Simulation summary

| formula | functional | remark | energy change on adsorbing a free atom at the step's foot (negative if bound) [eV] |
|---|---|---|---|
| Rh/Rh(111), single adatom at a B-type step with alternating Rh and Sb edge atoms | RPBE | the same calculation in r2SCAN+rVV10 missed its lab check on metal adatoms; the adatom is metastable, as it's lower once it enters or rearranges the surface; the added element's arrangement is assumed | -4.246 |
| a single Ru adatom at an A step (with a square microfacet), with Bi in every third site of its edge, of Ru(0001) | PBEsol | the same calculation in r2SCAN+rVV10 missed its lab check on metal adatoms; the adatom is metastable, as it's lower once it enters or rearranges the surface; functionals disagree on its spin; the added element's arrangement is assumed | -7.349 |
| lone iridium adatom at an A step on Ir(111) whose edge has bismuth in every second site | RPBE | the same calculation in r2SCAN+rVV10 missed its lab check on metal adatoms; the adatom is metastable, as it's lower once it enters or rearranges the surface; the added element's arrangement is assumed | -5.697 |
| stepped Mo(110) surface with a single Ag adatom at a close-packed step | r²SCAN+rVV10 | this method missed its lab check on metal adatoms; the slab's magnetism may be an artefact | -3.472 |
| stepped Cu(100) surface with a single Mn adatom at a close-packed step | r²SCAN+rVV10 | this method missed its lab check on metal adatoms | -3.342 |
| a single Cu adatom at a B step (with a triangular microfacet) of Co(0001) | r²SCAN+rVV10 | this method missed its lab check on metal adatoms | -3.885 |